[r²SCAN+rVV10] (2×1)-reconstructed Ge(100) surface with each dimer capped by one SH and one H and all SH on the same side of the row, gain peak (mostly the S-H stretch of weakly hydrogen-bonded SH bonded to Ge) in the infrared difference spectrum (after less before, reacting groups only, field normal to the surface, 20 cm-1 line width) of the step S-H* + Hf(NMe2)4 → S-Hf(NMe2)3* + HNMe2, 1.3 nm² supercell (remark: not checked against measurements; the product may have lower forms): infrared intensity gained (per cell, as that of one line of the same height) = 3.3 km/mol
[r²SCAN+rVV10] H-terminated Si(100)-(2×1) (one H per dimer atom), gain peak (mostly the C-H stretch of CH bonded to two C) in the infrared difference spectrum (after less before, reacting groups only, field normal to the surface, 20 cm-1 line width) of the step Si-H* + Ir(acac)3 → Si-Ir(acac)2* + Hacac, 1.2 nm² supercell (remark: not checked against measurements; the product may have lower forms): infrared intensity gained (per cell, as that of one line of the same height) = 3.2 km/mol
[r²SCAN+rVV10] bare m-HfO₂(-111), gain peak (mostly the antisymmetric N-C stretch of CH3 bonded to N) in the infrared difference spectrum (after less before, reacting groups only, field normal to the surface, 20 cm-1 line width) of the step SiMe3(NMe2) → SiMe3* + NMe2*, 1.3 nm² supercell (remark: not checked against measurements; the product may have lower forms): infrared intensity gained (per cell, as that of one line of the same height) = 1.4 km/mol
[r²SCAN+rVV10] amorphous InGaZnO₄ surface model (OH coverage = 6.9 nm⁻²), gain peak (mostly the O-H stretch of weakly hydrogen-bonded OH bonded to Ga and In) in the infrared difference spectrum (after less before, reacting groups only, field normal to the surface, 20 cm-1 line width) of the step O-SiH2(NEt2)* + H2O → O-SiH2(OH)* + HNEt2 (earlier: SiH2(NEt2)2 binds at O-H and loses NEt2 as HNEt2), 1.2 nm² supercell (remark: not checked against measurements; one small patch, and a learned potential made the glass; the product may have lower forms): infrared intensity gained (per cell, as that of one line of the same height) = 35 km/mol
[r²SCAN+rVV10] hydrogen-terminated diamond (111) surface with one H on each surface C, gain peak (mostly the rock of CH3 bonded to N; the 3rd highest in wavenumber of 3 such) in the infrared difference spectrum (after less before, reacting groups only, field normal to the surface, 20 cm-1 line width) of the step C-H* + Hf(NMe2)4 → C-Hf(NMe2)3* + HNMe2, 0.9 nm² supercell (remark: not checked against measurements; the product may have lower forms): infrared intensity gained (per cell, as that of one line of the same height) = 1.3 km/mol